DFT results

1. TaNbC2 (space group C2/m): RPBE (remark: doubtful: it includes the strain energy of another functional's geometry) ΔEf -0.65 eV/atom
2. WNbS2Se2 (space group No. 156), point defect Cl_Se (next to 3 Nb), 25% Cl doping: PBE+D3(BJ) unit-cell edge length a 3.259 Å, cell parameter along the c axis 12.38 Å, average bond length at the dopant site (3 nearest neighbors) 2.519 Å, relative change in mean atomic volume -1.381 %
3. Hf3SSe3Te2 (space group Cm), sheet, 2 layers: rev-vdW-DF2 (remark: doubtful) EA 5.01 eV
4. ZnMgO2 (space group No. 156), (11-20) surface, film 9.9 angstroms in thickness: r2SCAN IP 5.84 eV
5. CuZn, (110) film, about 8 Å thick, with Ni for the outermost Cu: PBEsol DOS near EF (about ±0.2 eV) 0.501 states/eV per atom
6. Sn8AuPd (space group No. 21), (0 1 0) surface, film 17.4 angstroms in thickness: PBE E_vac − EF 4.10 eV
7. NiCoSi (space group No. 216), point defect Bi_Si, 1 out of 8: PBEsol (remark: doubtful) net spin magnetisation per cell 10.3 μB
8. NiRuSi2 (space group No. 4), neutral point defect v_Ru, 32-atom cell, μi = μi(pure element): MACE-MPA-0 (machine-learned potential) formation energy E_f 1.80 eV